Computed values

We ran r2SCAN on Rh2SbAs in Pmc2_1, orthorhombic and found that its mean imaginary dielectric constant ε₂ due to interband transitions at wavelengths of 800 to 2500 nm is 29.